Sr2Cu2SeSF2 (P4mm)
functional: r²SCAN
largest longitudinal e: 0.17 C/m²
largest longitudinal d: 1.6 pC/N
largest shear d: 3.5 pC/N
size of hydrostatic d: 1.5 pC/N
largest longitudinal g: 15.0 mV m/N
largest thickness coupling k2: 0.2 %

HfNi4Sb4Zr2 (I-42m)
functional: r²SCAN
largest longitudinal e: 0.01 C/m²
largest longitudinal d: 0.1 pC/N
largest shear d: 0.4 pC/N
size of hydrostatic d: 0.0 pC/N
largest longitudinal g: 0.4 mV m/N
largest thickness coupling k2: 0.0 %

Cd4Se5Zn (R3m)
functional: r2SCAN+rVV10 and r2SCAN
largest longitudinal e: 0.21 C/m²
largest longitudinal d: 4.6 pC/N
largest shear d: 8.2 pC/N
size of hydrostatic d: 0.5 pC/N
largest longitudinal g: 50.9 mV m/N
largest thickness coupling k2: 0.6 %

Cu2Al2Te3Se (C2)
functional: r2SCAN+rVV10 and r2SCAN
largest longitudinal e: 0.03 C/m²
largest longitudinal d: 0.5 pC/N
largest shear d: 0.8 pC/N
size of hydrostatic d: 0.1 pC/N
largest longitudinal g: 5.4 mV m/N
largest thickness coupling k2: 0.0 %

barium hexagallate (P6_3mc)
functional: r²SCAN
largest longitudinal e: 0.91 C/m²
largest longitudinal d: 3.9 pC/N
largest shear d: 3.6 pC/N
size of hydrostatic d: 2.6 pC/N
largest longitudinal g: 28.0 mV m/N
largest thickness coupling k2: 2.2 %

C8H4O4Sn (C2)
functional: r2SCAN+rVV10 and r2SCAN
largest longitudinal e: 0.22 C/m²
largest longitudinal d: 12.1 pC/N
largest longitudinal g: 239 mV m/N
largest thickness coupling k2: 2.8 %
largest shear thickness coupling k2: 3.9 %
largest clamped film e31f: 0.19 C/m²

Cu2GeSe4Sr (Ama2)
functional: r²SCAN
largest longitudinal e: 0.13 C/m²
largest longitudinal d: 2.9 pC/N
largest shear d: 10.0 pC/N
size of hydrostatic d: 1.9 pC/N
largest longitudinal g: 27.6 mV m/N
largest thickness coupling k2: 0.2 %

FNa5O16Si4Tm4 (I-4)
functional: r²SCAN
largest longitudinal e: 0.16 C/m²
largest longitudinal d: 1.6 pC/N
largest shear d: 7.0 pC/N
size of hydrostatic d: 0.0 pC/N
largest longitudinal g: 15.9 mV m/N
largest thickness coupling k2: 0.1 %

ScTi2O5 (Cc)
functional: r2SCAN+U and HSE06
largest longitudinal e: 0.50 C/m²
largest longitudinal d: 2.3 pC/N
largest shear d: 4.8 pC/N
size of hydrostatic d: 0.8 pC/N
largest longitudinal g: 11.7 mV m/N
largest thickness coupling k2: 0.4 %

MgCd2Te3 (Cc)
functional: r2SCAN+rVV10 and r2SCAN
largest longitudinal e: 0.13 C/m²
largest longitudinal d: 3.5 pC/N
largest shear d: 6.2 pC/N
size of hydrostatic d: 0.0 pC/N
largest longitudinal g: 43.2 mV m/N
largest thickness coupling k2: 0.3 %

LiNbWO6 (P-421m)
functional: r²SCAN
largest longitudinal e: 1.67 C/m²
largest longitudinal d: 17.7 pC/N
largest shear d: 45.6 pC/N
size of hydrostatic d: 0.0 pC/N
largest longitudinal g: 11.5 mV m/N
largest thickness coupling k2: 0.8 %

SrAlSi5O2N7 (P1)
functional: r²SCAN
largest longitudinal e: 2.35 C/m²
largest longitudinal g: 125 mV m/N
largest thickness coupling k2: 12.0 %
largest shear thickness coupling k2: 36.0 %
largest clamped film e31f: 3.93 C/m²
largest harvesting figure: 73.1 GPa

GaAl2(PO4)3 (C2)
functional: r²SCAN
largest longitudinal e: 0.21 C/m²
largest longitudinal d: 4.1 pC/N
largest shear d: 8.3 pC/N
size of hydrostatic d: 0.0 pC/N
largest longitudinal g: 90.4 mV m/N
largest thickness coupling k2: 1.5 %

AgAlCr4S8 (F-43m)
functional: r2SCAN and PBEsol+U
largest longitudinal e: 0.14 C/m²
largest longitudinal d: 1.6 pC/N
largest shear d: 2.8 pC/N
size of hydrostatic d: 0.0 pC/N
largest longitudinal g: 14.9 mV m/N
largest thickness coupling k2: 0.1 %

BeCd3S4 (I-42m)
functional: r²SCAN
largest longitudinal e: 0.28 C/m²
largest longitudinal d: 4.2 pC/N
largest shear d: 7.9 pC/N
size of hydrostatic d: 0.0 pC/N
largest longitudinal g: 51.0 mV m/N
largest thickness coupling k2: 0.9 %

Bi2FeO6Ti (P1)
functional: r2SCAN+U and HSE06
largest longitudinal e: 4.51 C/m²
largest longitudinal d: 98.7 pC/N
largest shear d: 180 pC/N
size of hydrostatic d: 46.8 pC/N
largest longitudinal g: 137 mV m/N
largest thickness coupling k2: 40.4 %

AgTaP2O6(P2O7) (P212121)
functional: r²SCAN
largest longitudinal e: 0.11 C/m²
largest longitudinal d: 2.3 pC/N
largest shear d: 7.4 pC/N
size of hydrostatic d: 0.0 pC/N
largest longitudinal g: 30.8 mV m/N
largest thickness coupling k2: 0.2 %

K3MnCrO8 (R3m)
functional: r²SCAN
largest longitudinal e: 0.10 C/m²
size of hydrostatic d: 2.1 pC/N
largest longitudinal g: 24.8 mV m/N
largest thickness coupling k2: 0.3 %
largest shear thickness coupling k2: 0.2 %
largest clamped film e31f: 0.09 C/m²

BaP10Si7 (P1)
functional: r²SCAN
largest longitudinal e: 0.32 C/m²
largest longitudinal d: 3.4 pC/N
largest shear d: 6.1 pC/N
size of hydrostatic d: 0.9 pC/N
largest longitudinal g: 28.3 mV m/N
largest thickness coupling k2: 0.7 %

BaZnB2O5 (C2)
functional: r²SCAN
largest longitudinal e: 0.34 C/m²
largest longitudinal d: 5.5 pC/N
largest shear d: 10.9 pC/N
size of hydrostatic d: 1.3 pC/N
largest longitudinal g: 80.3 mV m/N
largest thickness coupling k2: 1.0 %

Gd7LuO12 (I2_12_12_1)
functional: r2SCAN and HSE06
largest longitudinal e: 0.00 C/m²
largest longitudinal d: 0.0 pC/N
largest shear d: 0.2 pC/N
size of hydrostatic d: 0.0 pC/N
largest longitudinal g: 0.2 mV m/N
largest thickness coupling k2: 0.0 %

MgMn5O8 (I-4m2)
functional: r2SCAN+U and HSE06
largest longitudinal e: 0.04 C/m²
largest longitudinal d: 0.3 pC/N
largest shear d: 0.9 pC/N
size of hydrostatic d: 0.0 pC/N
largest longitudinal g: 3.4 mV m/N
largest thickness coupling k2: 0.0 %

AuCr4GaS8 (F-43m)
functional: r2SCAN and PBEsol+U
largest longitudinal e: 0.14 C/m²
largest longitudinal d: 1.6 pC/N
largest shear d: 2.7 pC/N
size of hydrostatic d: 0.0 pC/N
largest longitudinal g: 12.5 mV m/N
largest thickness coupling k2: 0.1 %

Ga2SiTe (I-42d)
functional: r2SCAN+rVV10 and r2SCAN
largest longitudinal e: 0.35 C/m²
largest longitudinal d: 3.9 pC/N
largest shear d: 7.5 pC/N
size of hydrostatic d: 0.0 pC/N
largest longitudinal g: 30.2 mV m/N
largest thickness coupling k2: 0.8 %